Calculated properties

Compound & Space group & System & Method & Remark & Result \\
\hline
gas-phase dissociative ionization e⁻ + 1-C4F8 → CF2CFCF2 + CF3⁺ + 2 e⁻ & - & parent molecule: octafluoro-1-butene & PBE0-D3(BJ)//ωB97X-D3(BJ) & - & thermochemical threshold energy at 0 K 12.45 eV \\
Al2CuMg & Cmcm & (001) top surface, current along [100], single crystal with fully diffuse surfaces & r²SCAN + a Boltzmann size-effect model & not checked against measurements; its bulk resistivity comes from a calculation that missed its lab check & square-wire resistivity at 295 K (5 nm wide) 27.7 μΩ cm; square-wire resistivity at 295 K (10 nm wide) 16.6 μΩ cm; square-wire resistivity at 295 K (20 nm wide) 10.9 μΩ cm \\
W(110) with a terrace Br density of 3.5 per nm² & - & etch step *WBr + *Br → WBr2(g) (the W is an adatom, and takes Br from the terrace), 1.13 nm² surface cell & rev-vdW-DF2//r²SCAN+rVV10 & not checked against measurements; a higher saddle may lie on the way; the open-shell product is less sure & overall barrier (largest rise from any state to a later one, desorption included) 7.17 eV \\
As on Ga's site with added H near the interface of Al2O3 on As-terminated In0.5Ga0.5As(001) & - & in the In0.5Ga0.5As, 8.3 Å away from interface 1 with Al2O3, top (001) face, arsenic termination & HSE & one site in one model & net spin moment (charge state -1) 0.00 μB \\
amorphous oxide of In and Ga in the atomic ratio 3:1 & - & O atom (bonded to 4 In; 3.39 Å from the defect) at interstitial H (charge -1; as a hydroxyl; nearest metals In at 2.6 Å, In at 2.6 Å, In at 2.6 Å, In at 2.8 Å and In at 3.1 Å) & LAK on r²SCAN geometries & such values missed their lab check; a learned potential made the glass; it may ionize in a larger cell; metals trap two of the electrons, and in HSE06 such forms are almost never as stable as charge +1; includes a lasting rearrangement of the glass & quadrupole coupling C_Q of ¹⁷O -3.38 MHz \\
isolated neutral Li–Ni atom pair & - & spin-polarized (unrestricted), lowest state found & scalar-relativistic r²SCAN & - & expectation value of S² (1.3 Å apart) 0.76; expectation value of S² (1.4 Å apart) 0.76; expectation value of S² (1.5 Å apart) 0.76; expectation value of S² (1.6 Å apart) 0.77; expectation value of S² (1.8 Å apart) 0.77 \\
gas-phase dissociative electron attachment e⁻ + Mo(allyl)(CO)2 → Mo(CO)2⁻ + allyl & - & - & B2GP-PLYP-D3(BJ)//ωB97X-D3(BJ) & not checked against measurements; a ground state's spin is unsure & thermochemical threshold energy at 0 K 1.78 eV \\
α-Al2O3 & R-3c & selenium-for-oxygen substitution (SeO), N↑ − N↓ equivalent to 0 μB at q = +4 and 1 μB at q = +3 & DD-r²SCAN & it has rearranged away from the named sites; one charge is never the lowest (negative U); an unsure charge correction & transition level above valence band (+4/+3) 4.27 eV; transition level below conduction band (+4/+3) 5.87 eV \\
InP & - & magnesium-for-indium substitution (MgIn), q = -1, defect density 1×10²⁰ cm⁻³, without phonon-carrier scattering & r²SCAN + T-matrix and Boltzmann transport & this method missed its lab check on dopants that give free carriers; the defect's scattering is probably a little low; the change in the bonds probably reaches beyond the atoms calculated & lattice thermal conductivity at 300 K (with only the defect's force-constant change) 47.3 W/(m K) \\
the gas-phase reaction SiH3(NiPr2) → SiH(NiPr2) + H2 & - & - & transition-state theory on CCSD(T)//PBE0-D3(BJ) & not checked against measurements & log10 of the high-pressure rate constant in s⁻¹ (200 °C) -15.1; log10 of the high-pressure rate constant in s⁻¹ (300 °C) -10.1; log10 of the high-pressure rate constant in s⁻¹ (400 °C) -6.6 \\
gas-phase reaction Zr(SiMe3)4 → Zr(SiMe3)3 + SiMe3 & - & - & a collision-limit estimate on ωB97M-V//PBE0-D3(BJ) & not checked against measurements & log10 of an upper bound on the high-pressure rate constant in s⁻¹ (200 °C) -6.3; log10 of an upper bound on the high-pressure rate constant in s⁻¹ (300 °C) -1.7; log10 of an upper bound on the high-pressure rate constant in s⁻¹ (400 °C) 1.6 \\
Ga-site-doped InGaZnO4 (R3m, Ge/(Ge + Ga) = 6.25 at.%, N_Ge = 7.7×10²⁰ cm⁻³) & - & layered Ga/Zn ordering, periodically repeated neutral impurities, r2SCAN lattice of the pure host crystal, spin-orbit coupling not included & r²SCAN & not checked against measurements & Fermi level above the conduction band edge (undoped host with as many electrons in rigid bands) 1.000 eV; density of states at the Fermi level (undoped host with as many electrons in rigid bands) 1.5e+21 per eV per cm³ \\